Simulation summary

[r2SCAN+rVV10] SiO2(101) (α-cristobalite, 4.9 single silanols/nm²), band of the O-H stretch of hydrogen-bonded OH bonded to Si (one mode per cell) at the reacting site before the step O-Ru(C5H5)* + H2O → O-Ru(OH)* + CpH (earlier: RuCp2 binds at O-H and loses Cp as CpH), 1.6 nm² cell (remark: such values missed their lab check in r2SCAN+rVV10): harmonic wavenumber = 3530 cm-1, harmonic wavenumber with D in place of H = 2574 cm-1